DFT results

Q: What does DFT-PBEsol give for LuSc3O6 (R3)?
A: The elastic constant C33 is 236.2 GPa, the elastic constant C44 is 83.76 GPa, the Poisson's ratio (Hill average) is 0.302, the longitudinal speed of sound in a polycrystal is 7.114 km/s, the transverse speed of sound in a polycrystal is 3.785 km/s and the elastic Debye temperature is 550.8 K.

Q: What does DFT-PBEsol give for HfPtGa (P-6m2)?
A: The elastic constant C33 is 185.1 GPa, the elastic constant C44 is 70.37 GPa, the highest zone-centre vibration of the computed cell is 231.2 cm⁻¹, the Poisson's ratio (Hill average) is 0.308, the longitudinal speed of sound in a polycrystal is 4.258 km/s and the transverse speed of sound in a polycrystal is 2.241 km/s.

Q: What does DFT-PBEsol give for Ti2Pd2Cu2InAl (P-4m2)?
A: The elastic constant C33 is 173.0 GPa, the elastic constant C44 is 91.22 GPa, the Poisson's ratio (Hill average) is 0.366, the longitudinal speed of sound in a polycrystal is 5.146 km/s, the transverse speed of sound in a polycrystal is 2.364 km/s and the elastic Debye temperature is 323.5 K.

Q: What does DFT-r2SCAN give for CsBC (P-6m2)?
A: The elastic constant C33 is 204.1 GPa, the elastic constant C44 is 39.87 GPa, the Poisson's ratio (Hill average) is 0.214, the longitudinal speed of sound in a polycrystal is 6.075 km/s, the transverse speed of sound in a polycrystal is 3.664 km/s and the elastic Debye temperature is 487.5 K.

Task: estimate the DFT (LDA) result for ZnNbF6 (P312).
Answer: elastic constant C33 120.5 GPa, elastic constant C44 43.30 GPa, Poisson's ratio (Hill average) 0.322, longitudinal speed of sound in a polycrystal 4.559 km/s, transverse speed of sound in a polycrystal 2.338 km/s and elastic Debye temperature 341.4 K

Task: estimate the DFT-HSE06 result for Ti3Fe2Zn (P4/mmm).
Answer: elastic constant C33 262.4 GPa, elastic constant C44 124.3 GPa, Poisson's ratio (Hill average) 0.230, longitudinal speed of sound in a polycrystal 7.074 km/s, transverse speed of sound in a polycrystal 4.188 km/s and elastic Debye temperature 580.6 K

Q: What does rVV10 give for HfPtS3Te (P3m1)?
A: The elastic constant C33 is 36.90 GPa, the elastic constant C44 is 11.22 GPa and the Poisson's ratio (Hill average) is 0.258.

Task: estimate the DFT-PBEsol result for LaPt3Zn2 (P6/mmm).
Answer: elastic constant C33 292.2 GPa, elastic constant C44 65.79 GPa, Drude plasma energy (mean over directions) 4.826 eV, Drude plasma energy (in the basal plane) 3.619 eV, Drude plasma energy (along c) 6.610 eV and resistivity times mean free path, ρλ (mean over directions) 14.72 10⁻¹⁶ Ω m²